Calculated properties

crystal, functional, remark, log10 k_HPL at 100 °C (k in cm³/molecule/s), log10 k_HPL at 200 °C (k in cm³/molecule/s), log10 k_HPL at 300 °C (k in cm³/molecule/s), log10 k_HPL at 400 °C (k in cm³/molecule/s)
SiCl(CH3)3 + HCOOH → SiCl(CH3)2(OCHO) + CH4 (gas-phase protonolysis), transition-state theory with Eckart tunneling on CCSD(T)//ωB97X-D3(BJ), the same calculation in ωB97M-V missed its lab check on rates, -37.6, -32.9, -29.8, -27.6